Calculations on a neutral Ta vacancy (next to 8 Ta) in Ta3Nb [Fm-3m] (32-atom cell, Nb-rich) with SevenNet-0 (machine-learned potential) yield a formation energy of 2.57 eV.
Calculations on neutral magnesium on the gold site in CsCl-type MgAu (32-atom host supercell) with SCAN yield a density of states within about 0.4 eV of the Fermi level of 0.274 states/eV per atom.
Calculations on SiGe4C [Cm, #8] with PET-OMat-S (machine-learned potential) yield a formation energy of 0.36 eV per atom.
With DFT-LDA, we obtain for CeCuZnP2 [P3m1, #156] a largest spin moment on one atom of 0.720 μB.
Calculations on a (100) slab of Hg3S2Se [I-4m2, #119] (6.3 Å thin film) with SevenNet-0 (machine-learned potential) yield a surface energy of 0.16 J/m².
With DFT-LDA, we obtain for MgY2NiAg [Cmmm, #65] a density of states within about 0.4 eV of the Fermi level of 0.711 states/eV per atom.
With rev-vdW-DF2, we obtain for a neutral antimony vacancy in GeBiSbSe4 [R3m, #160] (28-atom host supercell) a mean outward shift of the defect site's first shell of neighbours of 0.005 Å and a largest shift of a host atom of 0.152 Å.
Calculations on a neutral Rh vacancy in RuRh [R-3m] (32-atom cell, Ru-rich) with SevenNet-0 (machine-learned potential) yield a formation energy of 1.79 eV.
With DFT (PBEsol), we obtain for FeNbO4 [Cmmm, #65] (remark: not the ground state) a net magnetic moment of 0.81 μB per atom.
With revPBE, we obtain for a (111) slab of L12 Fe3Pt [Pm-3m, #221] (4.2 Å thin film) a density of states within about 0.2 eV of the Fermi level of 1.143 states/eV per atom, a spin polarisation near the Fermi level of -59.69 % and a largest spin moment on one atom of 2.932 μB.
Calculations on a two-dimensional crystal of GeSnSTe [Amm2, #38] (2-layer slab) with rev-vdW-DF2 yield a cleavage energy of 0.51 J/m².
Calculations on YSc2InAlN5 [Imm2, #44] with r2SCAN meta-GGA yield a mean distance from Y to its 6 nearest neighbours of 2.354 Å.
With SevenNet-l3i5 (machine-learned potential), we obtain for Cd4HgZnSe3Te3 [Cm, #8] a shear modulus (Hill average) of 12.39 GPa, a Young's modulus (Hill average) of 33.56 GPa, a highest zone-centre vibration of the computed cell of 180.2 cm⁻¹, an energy of mixing from Cd5ZnSe3Te3 and Hg5ZnSe3Te3 in the Cm structure of 5.888 meV/atom, a Poisson's ratio (Hill average) of 0.354 and a longitudinal speed of sound in a polycrystal of 3.087 km/s.
Calculations on a (110) slab of L10 CuNi (12.2 Å thin film) with DFT (PBEsol) (remark: doubtful) yield a density of states within about 0.2 eV of the Fermi level of 1.319 states/eV per atom.
With r2SCAN meta-GGA, we obtain for tin on the gallium site (site 1 of 2) in GaAl2N3 [R3, #146] (1 in every 8 substituted) (remark: doubtful: it includes the strain energy of another functional's geometry) a substitution energy of 4.02 eV.
With DFT (PBE), we obtain for K3NaTe2 [P-4m2, #115] a volume of 42.9 Å³ per atom.